CuGaS2 (space group Pmn21) was studied in DFT-PBE, where its DOS within ~0.4 eV of E_F equals 0.069 states/eV per atom.
Within revPBE, C14 Laves phase ZrRu2 is found to have a DOS within ~0.4 eV of E_F of 1.008 states/eV per atom.
Within r²SCAN+D3(BJ), a N-for-S substitution (next to 3 Nb) in trigonal TaNbSeSTe2 (space group P3m1) (1/6 substitution) is found to have a DOS within ~0.4 eV of E_F of 0.674 states/eV per atom.
Within DFT-PBE, a Cu-for-Mn substitution in cubic Sr2MnFeO6 (space group Fm-3m) (1/4 substitution) is found to have a DOS within ~0.4 eV of E_F of 0.371 states/eV per atom, a spin polarisation in the vicinity of the Fermi level of 21.08 %, a total spin magnetic moment of the cell of 22.89 Bohr magnetons and a largest local magnetic moment (spin contribution) of 2.848 Bohr magnetons.
Within WC, neutral C in an interstitial position in trigonal NbS (space group P-3m1) (cell size N_atoms = 36) is found to have a DOS within ~0.4 eV of E_F of 0.582 states/eV per atom.
Within DFT-r2SCAN, trigonal ordered Sn0.5Ge0.5 (space group P3m1) is found to have a DOS within ~0.4 eV of E_F of 0.100 states/eV per atom.
A C-for-N substitution (next to 6 In) in cubic YIn3N4 (space group Pm-3m) (with 12.5% carbon) was studied in DFT-r2SCAN, where its DOS within ~0.4 eV of E_F equals 0.256 states/eV per atom.
Within DFT-r2SCAN, a B-for-C substitution (next to 4 Si) in monoclinic NbSi4C5 (space group Cm) (1/25 substitution) is found to have a DOS within ~0.4 eV of E_F of 0.187 states/eV per atom.